Simulation summary

Calculations on a (11$\bar{2}$) slab of MnPS$_{3}$ in C2/m, monoclinic (outermost layer S (out of PS), subsurface S, Mn, P (out of PS) and S) with r²SCAN+rVV10 yield an outer atoms move out from slab middle (S) of -0.02 Å.
With r²SCAN with HSE06 band edges, we obtain for a S-on-O antisite in K$_{3}$Ge(OH)S$_{3}$·H$_{2}$O in P$\bar{1}$, triclinic (Wyck. 2i, x/a = 0.4, y/b = 0.0, z/c = 0.29) (remark: further charges may be stable) a transition level above valence band (+1/0) of 0.86 eV and a transition level below conduction band (+1/0) of 3.42 eV.
Calculations on a (011) slab of Ca$_{2}$P$_{2}$Se$_{6}$ in P2$_{1}$/c, monoclinic (outermost layer CaSe, subsurface Se) with r²SCAN yield a tensile surface stress averaged over directions of 0.1 N/m.
Calculations on a (103) slab of β-CdP$_{2}$ in P4$_{3}$2$_{1}$2, tetragonal (outermost layer P, subsurface Cd) with r²SCAN yield a surface energy of 0.71 J/m².
Calculations on a (100) slab of NpAl$_{2}$ in Fd$\bar{3}$m, cubic (outermost layer a half layer of Al, subsurface Np) with r²SCAN yield a surface energy of 1.56 J/m².
Calculations on an O-site vacancy in gurimite (Ba$_{3}$V$_{2}$O$_{8}$) (growth environment most conducive to this defect, lattice site 6c (0, 0, 0.33)) with r²SCAN with HSE06 band edges (remark: further charges may be stable) yield a formation energy with Fermi level in mid gap of -0.87 eV.
With r²SCAN, we obtain for a (100) slab of Fe$_{3}$Pt in Fm$\bar{3}$m, cubic (outermost layer a half layer of Fe, subsurface FePt) a moment within spheres of topmost atoms (Fe) of 3.17 μB and a moment within spheres of topmost atoms (Pt) of 0.45 μB.
With HSE06, we obtain for the Hf-vacancy pair ($\mathrm{Hf_{Y}}$–$\mathrm{V_{O}}$) in cubic Y$_{2}$O$_{3}$ a binding energy (positive if they attract) (Fermi level at the host's own trapped hole's level) of -0.45 eV, a binding energy (positive if they attract) (Fermi level at mid-gap) of -0.45 eV, a binding energy (positive if they attract) (Fermi level at the conduction band's bottom) of 0.19 eV and a binding energy (positive if they attract) (between neutral defects) of 0.24 eV.